Simulation summary

As1 O5 Pd1 Sr1 in C2/c, No. 15 | r2SCAN shifted to the HSE06 gap | n_c(589 nm) 1.73 | refractive index at 589 nm normal to the bc plane 1.81 | refractive index for 589 nm light polarised parallel to the b-axis 2.01
Sr2NiPaO6 (strontium nickel protactinium oxide) in C2/m, No. 12 | r2SCAN+U | site-projected magnetic moment of Ni 1.03 μ_B
As1 Cu1 P1 Sr2 in Pmmn, No. 59 | r2SCAN+rVV10 | interband part of Im ε(ω) at a photon energy of 0.5 eV 9.5 | interband part of Im ε(ω) at a photon energy of 0.75 eV 8.2 | interband part of Im ε(ω) at a photon energy of 1 eV 5.9 | interband part of Im ε(ω) at a photon energy of 1.25 eV 2.1 | interband part of Im ε(ω) at a photon energy of 1.5 eV 5.3 | interband part of Im ε(ω) at a photon energy of 2 eV 2.8
MnCo3Sb12 (manganese cobalt antimonide) in R-3, No. 148 | r²SCAN | per-atom electron population of the occupied Sb(5p) states 3.3 | antimony 5p band centre (filled states only, Fermi level at zero) -3.38 eV